Computed values

We ran HLE17 on a KCl2(010) slab (C2/m, No. 12) (thickness t = 8.7 Å) and found that its calculated bandgap is 2.1 eV.
We ran DFT-r2SCAN on a neutral tantalum-on-tellurium antisite (site 3 of 4) in WTa2Se2Te4 (P3m1, No. 156) (36-atom supercell) (remark: doubtful: the cells may differ in a second way, such as a distortion that only some of them made, so their differences needn't come from the stated change) and found that its electronic density of states near the Fermi level (within about 0.4 eV) is 0.425 states/eV per atom.
We ran MS-B86bl on PtPd3La4P2As2O4 (Fmm2, No. 42) and found that its electronic density of states near the Fermi level (within about 0.4 eV) is 0.376 states/eV per atom.
We ran DFT (LDA) on an anti-B-sesquioxide-type Mg3N2(100) slab (thickness t = 15.3 Å) and found that its calculated Eg^dir is 0.803 eV. Measurements on bulk Mg3N2 (anti-bixbyite, Ia-3) find a band gap of 2.8 eV.
We ran DFT-HSE06 on the (11-20) surface of Zr2Nb2C3 (R-3m) (4.8 Å film) and found that its calculated bandgap is 0.0 eV.
When a fluorine atom occupying an oxygen lattice site (site 2 of 3) in Cu2Sr3O5 (Immm, No. 71) (1 out of 25) is calculated with r2SCAN+D4 (remark: doubtful: it includes the strain energy of another functional's geometry), the energy of substitution is -1.7 eV.
We ran DFT-HSE06 on a (10-10) slab of SnMn3 (thickness ≈ 9 Å, Pt substituted for the outermost Sn) and found that its electronic density of states near the Fermi level (within about 0.2 eV) is 0.317 states/eV per atom, its spin polarization P close to the Fermi level is -20.67 % and its largest atomic spin magnetic moment is 4.153 Bohr magnetons.
When the (010) surface of NiV2O6 (Amm2) (10.7 Å film) is calculated with r2SCAN+rVV10, the surface energy is 0.6 J/m^2.
When the (100) surface of HfNiSi2 (P4/nmm) (11.0 Å film) is calculated with DFT-r2SCAN, the surface energy is 2.0 J/m^2.
When CdMg3O4 (Pmn21, No. 31) is calculated with DD-PBE0, the calculated widest gap in the density of states around EF is 4.932 eV and the calculated energy of the lowest unoccupied state relative to the highest occupied state is 4.932 eV.
We ran DFT-PBEsol on the (100) surface of Co3Ni (Pmmn) (7.9 Å film) and found that its surface energy is 2.6 J/m^2.
When a (100) slab of TiHf2Mg3N6 (around 13 Å in thickness, indices relative to the ordered structure's axes, outermost Mg exchanged for Ca) is calculated with DFT-HSE06, the calculated bandgap is 1.8 eV.